Simulation summary

the hexagonal PdVS₂ (112̄0) surface (P6̄m2, #187) (7.7 Å thick film) was studied in DFT (LDA), where its DOS within ~0.2 eV of EF equals 0.663 states/eV per atom. An Al-for-Zn substitution (Al_{Zn}) in triclinic ZnSn₂PbS₄ (P1, #1) (1/4 substitution) was studied in rev-vdW-DF2 (remark: doubtful: it includes the strain energy of another functional's geometry), where its substitution energy E_sub equals -0.38 eV. Within DFT-HSE06, the rhombohedral Pt₆Ba₂SiAs (112̄0) surface (R3̄m, #166) (13.4 Å thick film) is found to have a DOS within ~0.2 eV of EF of 0.137 states/eV per atom. Within DFT-PBEsol, Ti2Nb2CN3 (P4mm) is found to have a B0 of 311 GPa. Within DFT-HSE06, trigonal CrRbSe₂ (P3̄m1, #164) is found to have a calculated largest eigenvalue gap in the neighborhood of the Fermi level of 1.659 eV, a calculated HOMO-LUMO gap of 1.659 eV and a maximum atom-resolved spin moment of 3.247 Bohr magnetons. Within rev-vdW-DF2, a 2D slab of triclinic ZrS₂Br₂ (P1̄, #2) (2-layer-thick film) is found to have an IP of 6.27 eV. HfTiGa4Al6 (I-42m) was studied in optPBE-vdW, where its DOS within ~0.4 eV of EF equals 0.419 states/eV per atom. triclinic Pd₁₃Si₂ (P1̄, #2) was studied in DFT-r2SCAN, where its average volume per atom equals 14.7 Å³ per atom.